CsCl-type YAg, geometry optimized at the r²SCAN level by r2SCAN+SOC + Boltzmann transport with a constant mean free path (remark: the same calculation in r2SCAN missed its lab check) → apparent carrier concentration from the magnitude of the mean Hall coefficient at 295 K 5.49 ×10²² cm⁻³, ratio of Hall mobility to mean free path (in nm) at 295 K 0.900 cm²/(V s)
LuAu3Al7 (R-3c, no. 167), geometry optimized at the r²SCAN level by LAK + Boltzmann transport with a constant mean free path (remark: the same calculation in r2SCAN missed its lab check; so anisotropic that a polycrystal's value can lie far from the mean) → apparent carrier concentration from the magnitude of the mean Hall coefficient at 295 K 0.695 ×10²² cm⁻³, ratio of Hall mobility to mean free path (in nm) at 295 K 3.28 cm²/(V s)
PdBi (P2_1/c, no. 14), relaxed using the r2SCAN functional, a the shortest axis and b the longest by PBEsol + Boltzmann transport with a constant mean free path (remark: the same calculation in r2SCAN missed its lab check) → apparent carrier concentration from the magnitude of the mean Hall coefficient at 295 K 35.4 ×10²² cm⁻³, ratio of Hall mobility to mean free path (in nm) at 295 K 0.120 cm²/(V s)
Zr5Ni4Al (P4/m, no. 83), geometry optimized at the r²SCAN level by LAK + Boltzmann transport with a constant mean free path (remark: the same calculation in r2SCAN missed its lab check) → apparent carrier concentration from the magnitude of the mean Hall coefficient at 295 K 1.44 ×10²² cm⁻³, ratio of Hall mobility to mean free path (in nm) at 295 K 2.08 cm²/(V s)
NbNiB2 (Pnma, no. 62), relaxed using the r2SCAN functional, b the shortest axis and c the longest by r2SCAN+SOC + Boltzmann transport with a constant mean free path (remark: the same calculation in r2SCAN missed its lab check; so anisotropic that a polycrystal's value can lie far from the mean) → apparent carrier concentration from the magnitude of the mean Hall coefficient at 295 K 4.12 ×10²² cm⁻³, ratio of Hall mobility to mean free path (in nm) at 295 K 0.669 cm²/(V s)
LiIrAl2 (Fm-3m), r2SCAN structure by PBEsol + Boltzmann transport with a constant mean free path (remark: the same calculation in r2SCAN missed its lab check) → apparent carrier concentration from the magnitude of the mean Hall coefficient at 295 K 14.6 ×10²² cm⁻³, ratio of Hall mobility to mean free path (in nm) at 295 K 0.507 cm²/(V s)
Ca3Au4 (R-3, no. 148), geometry optimized at the r²SCAN level by LAK + Boltzmann transport with a constant mean free path (remark: the same calculation in r2SCAN missed its lab check) → apparent carrier concentration from the magnitude of the mean Hall coefficient at 295 K 1.90 ×10²² cm⁻³, ratio of Hall mobility to mean free path (in nm) at 295 K 1.45 cm²/(V s)
NbSn2 (Fddd), r2SCAN structure, axes a < b < c by LAK + Boltzmann transport with a constant mean free path (remark: the same calculation in r2SCAN missed its lab check) → apparent carrier concentration from the magnitude of the mean Hall coefficient at 295 K 11.2 ×10²² cm⁻³, ratio of Hall mobility to mean free path (in nm) at 295 K 0.269 cm²/(V s)